{"compound": "tetragonal CoPdNi2", "space_group": "#123", "system": "(1 1 0) slab, 3.6 Å film", "method": "HSE12s", "computed band gap [eV]": 0.0}
{"compound": "orthorhombic Zn3Ga2Ge3N8", "space_group": "#35", "system": "In_{Ge} defect (site 2 of 2), 1 in 6", "method": "HSE06", "density of states within about 0.4 eV of the Fermi level [states/eV per atom]": 0.080}
{"compound": "rhombohedral ordered Mg0.5Cd0.5Se0.5Te0.5", "space_group": "#160", "method": "r2SCAN", "computed widest gap near the Fermi level [eV]": 1.533, "computed gap between filled and empty levels [eV]": 1.533}
{"compound": "SnSe", "space_group": "I4/m", "system": "(110) surface, 12.1 Å film", "method": "HSE06", "computed smallest direct gap [eV]": 1.855, "measured": "bulk SnSe (orthorhombic, Pnma): smallest direct gap = 1.2 eV (300 K)"}
{"compound": "tetragonal ordered Sr0.5Ca0.5TiO3", "space_group": "#121", "method": "PBEsol", "remark": "doubtful: the cell and its end members may not have kept one structure", "energy of mixing from CaTiO3 and SrTiO3 in the I4/mcm structure [meV/atom]": 6.340}
{"compound": "tetragonal Ti3Te2", "space_group": "#139", "method": "r2SCAN+D3(BJ)", "density of states within about 0.4 eV of the Fermi level [states/eV per atom]": 0.765}
{"compound": "monoclinic Zn2Sn2GeO8", "space_group": "#12", "method": "PBEsol", "energy of formation [eV per atom]": -1.6}
{"compound": "rhombohedral Zr2Ni3Sn2", "space_group": "#160", "method": "PBEsol", "computed band gap [eV]": 0.0}
{"compound": "monoclinic Ca2Pd2Au3", "space_group": "#12", "system": "(1 0 0) slab, 13.4 Å film", "method": "HSE06", "density of states within about 0.2 eV of the Fermi level [states/eV per atom]": 0.267}
{"compound": "rhombohedral Rb4CdBr6", "space_group": "#167", "system": "Cs_{Rb} defect (6-fold site), 1 in 16", "method": "HSE06", "computed widest gap near the Fermi level [eV]": 4.452, "computed gap between filled and empty levels [eV]": 4.452}
{"compound": "orthorhombic BaAg2GeS4", "space_group": "#23", "system": "(0 0 1) slab, 11.9 Å film", "method": "PBEsol+D3(BJ)", "ionization potential [eV]": 5.1}
{"compound": "Nb2WMo2S10", "system": "2D form", "method": "r2SCAN", "work function [eV]": 6.1}